{"formula": "Ge3O8Ti", "sg": "P2/m, No. 10", "xc": "PBEsol", "average nearest-neighbor distance at the 6-coordinate Ti site [Å]": 1.946}
{"formula": "Mg2O2PSc", "sg": "I4/mmm, No. 139", "xc": "r2SCAN+rVV10", "remark": "doubtful: it includes the strain energy of another functional's geometry", "enthalpy of formation [eV per atom]": -2.44}